crystal; symmetry; case; theory; remark; result
IrNi; P4/mmm, tetragonal; at the lattice parameters of IrRh; DFT (r2SCAN); -; "DOS within ~0.2 eV of EF 1.240 states/eV per atom; Fermi velocity averaged over the Fermi surface 3.678 10⁵ m/s; electron spin polarization in an energy window around EF -26.83 %; largest on-site spin moment 0.993 μB; Drude plasma energy ħω_p averaged over directions 6.934 eV; ħω_p,ab 7.360 eV"
HfNi3Zn4; I4/mmm, tetragonal; -; hybrid DFT (HSE06); without LO-TO splitting; highest phonon wavenumber at q = 0 (without LO–TO splitting) 269 cm⁻¹
Ca6AgAuIn4; I4/mmm, tetragonal; -; SOGGA; -; computed VBM–CBM gap 0.00 eV
CaMg2CdO4; Cmmm, orthorhombic; (001) plane strained biaxially by -3%; r²SCAN+D3(BJ)-ATM; -; volume per atom 11.1 Å3/atom